formula & symmetry & case & method & remark & result \\
\hline
Ti2V2O9 & C2/m & - & r2SCAN & - & net magnetic moment 0.00 μB per atom \\
Be$_{12}$BC$_7$ & R$\bar{3}$ & (0001) face & r2SCAN & perhaps lowered by a distortion & surface energy 0.97 J/m² \\
Ba$_2$ZrSe$_4$ & I4/mmm & - & vdW-DF3-opt2 & - & formation energy -1.80 eV per atom \\
Mn$_2$GaC MAX phase & P6$_3$/mmc & - & r2SCAN & - & bulk modulus 165 GPa \\
L21 Ru$_2$TiSi & - & - & r2SCAN & - & bulk modulus 266 GPa \\
Cd5ZnO6 & C2/m & - & DD-r2SCANH with spin-orbit coupling & - & excess of the least direct gap over the band gap by DD-r2SCANH 0.03 eV \\
Li$_2$MgAl$_2$S$_5$ & P2$_1$ & - & DD-r2SCANH & - & excess of the least direct gap over the band gap by DD-r2SCANH 0.00 eV \\
W2SbAs3S4 & Pc & - & HSE06+D3 & - & formation energy -0.48 eV per atom \\